DFT results

HSE12s run on Al2Ti (Cmmm, no. 65), Sb_Al (site 1 of 3), substituted fraction x = 1/24 finished: density of states N(E) averaged over approximately EF ± 0.4 eV = 0.337 states/eV per atom
vdW-DF3-opt2 run on W3TaS7Te (P1, no. 1) (remark: doubtful) finished: density of states N(E) averaged over approximately EF ± 0.4 eV = 0.281 states/eV per atom
HSE06 run on OsO2Cl2, Cl_Os (q = 0) in a sheet, cell size N_atoms = 20 (remark: doubtful) finished: density of states N(E) averaged over approximately EF ± 0.4 eV = 0.400 states/eV per atom
HSE06 run on Hf2Nb2CN3 (P4/mmm), neutral Nb vacancy, 32-atom cell finished: density of states N(E) averaged over approximately EF ± 0.4 eV = 0.277 states/eV per atom
r2SCAN+D3(BJ) run on TiKS2 (R3m, no. 160) finished: density of states N(E) averaged over approximately EF ± 0.4 eV = 0.614 states/eV per atom
vdW-DF3-opt1 run on PdPtLa2P2 (P-6m2, no. 187) finished: density of states N(E) averaged over approximately EF ± 0.4 eV = 0.391 states/eV per atom
PBEsol run on CsAgCl3 (I4/mmm) finished: density of states N(E) averaged over approximately EF ± 0.4 eV = 0.214 states/eV per atom
PBEsol run on NiCaSi2 (C2/c, no. 15) finished: density of states N(E) averaged over approximately EF ± 0.4 eV = 0.408 states/eV per atom
r2SCAN+SOC run on AlGa2Ca5 (Fmmm, no. 69), In_Ga, substituted fraction x = 1/8 finished: density of states N(E) averaged over approximately EF ± 0.4 eV = 0.748 states/eV per atom
optB88-vdW run on Hf4IrAu (P4/mmm), In substituting for Au, 25% In finished: density of states N(E) averaged over approximately EF ± 0.4 eV = 0.610 states/eV per atom
r2SCAN run on Sn2CuNi (Pmma, no. 51), Li_Ni, substituted fraction x = 1/8 finished: density of states N(E) averaged over approximately EF ± 0.4 eV = 0.443 states/eV per atom
HSE06 run on Al3Ga2Sr2Ba (P63/mmc, no. 194), Hg_Ga, substituted fraction x = 1/8 finished: density of states N(E) averaged over approximately EF ± 0.4 eV = 0.330 states/eV per atom
optB86b-vdW run on Al5Ru6Ta (C2/m, no. 12) finished: density of states N(E) averaged over approximately EF ± 0.4 eV = 0.655 states/eV per atom
HSE06 run on SrIn6Ga2 (P4/mmm), Ge substituting for Ga, 1 in 8 finished: density of states N(E) averaged over approximately EF ± 0.4 eV = 0.360 states/eV per atom
PBEsol run on SrPdIn (P31m), neutral Pd-on-Sr antisite, 27-atom cell finished: density of states N(E) averaged over approximately EF ± 0.4 eV = 0.505 states/eV per atom
r2SCAN+SOC run on ReKBr6 (R-3, no. 148) finished: density of states N(E) averaged over approximately EF ± 0.4 eV = 0.443 states/eV per atom, maximum site-projected spin moment = 1.714 μB, largest single-atom μ_orb (magnitude) = 0.087 μB
r2SCAN+SOC run on W2Mo2P5As3 (Cm), neutral As vacancy (next to 2 Mo, 1 P and 1 W), 36-atom cell finished: density of states N(E) averaged over approximately EF ± 0.4 eV = 0.331 states/eV per atom
HSE06 run on TiTa2C2Si (I4mm, no. 107), V_Ta (q = 0) (5-fold site), cell size N_atoms = 30 finished: density of states N(E) averaged over approximately EF ± 0.4 eV = 0.271 states/eV per atom
SCAN+rVV10 run on Nb2CrMn (P4/mmm), neutral Mn vacancy, 32-atom cell finished: density of states N(E) averaged over approximately EF ± 0.4 eV = 0.772 states/eV per atom
PBEsol run on RuCo2Ni3Cu2 (C2/m) finished: density of states N(E) averaged over approximately EF ± 0.4 eV = 1.392 states/eV per atom, spin polarization near EF = -35.10 %, maximum site-projected spin moment = 1.397 μB, mixing enthalpy with respect to Immm RuNi5Cu2 and Immm RuCo5Cu2 = 17.53 meV atom⁻¹
r2SCAN run on Ga2NiZr6 (P-62m, no. 189), V_Zr (q = 0) (14-fold site), cell size N_atoms = 27 finished: density of states N(E) averaged over approximately EF ± 0.4 eV = 1.002 states/eV per atom
r2SCAN+D3(BJ) run on ZnCu3Ca2Ge4 (P-4m2, no. 115), V_Ca (q = 0), cell size N_atoms = 30 finished: density of states N(E) averaged over approximately EF ± 0.4 eV = 0.337 states/eV per atom
MS0 run on Ta5Ru7 (P-3m1) finished: density of states N(E) averaged over approximately EF ± 0.4 eV = 1.036 states/eV per atom
HSE06 run on CaLa2CBi (P4/mmm) finished: density of states N(E) averaged over approximately EF ± 0.4 eV = 0.398 states/eV per atom
HSE06 run on IrMg2Ca (Cmcm, no. 63) finished: density of states N(E) averaged over approximately EF ± 0.4 eV = 0.348 states/eV per atom
r2SCAN run on Pd3PtTe8 (C2/m, no. 12) finished: density of states N(E) averaged over approximately EF ± 0.4 eV = 0.430 states/eV per atom
OFR2 run on Au4Pd2Ba (I4/mmm, no. 139), V_Au (q = 0), cell size N_atoms = 28 finished: density of states N(E) averaged over approximately EF ± 0.4 eV = 0.426 states/eV per atom
HSE06 run on Mo2Ba4S5O3 (C2/m, no. 12) (remark: doubtful: a missing or small moment may come from starting with too little spin, or none) finished: density of states N(E) averaged over approximately EF ± 0.4 eV = 0.325 states/eV per atom
HSE06 run on Ga2Pt3Ca (P6/mmm, no. 191) (remark: doubtful) finished: density of states N(E) averaged over approximately EF ± 0.4 eV = 0.187 states/eV per atom
PBEsol run on Nb2WSi6 (C222) finished: density of states N(E) averaged over approximately EF ± 0.4 eV = 0.313 states/eV per atom
HSE06 run on Mg5Ta3N8 (R-3m), neutral Mg vacancy (site 2 of 3), 32-atom cell finished: density of states N(E) averaged over approximately EF ± 0.4 eV = 0.000 states/eV per atom
PBEsol run on YSc2RhAl3Si2 (Amm2), neutral Si vacancy, 36-atom cell finished: density of states N(E) averaged over approximately EF ± 0.4 eV = 0.396 states/eV per atom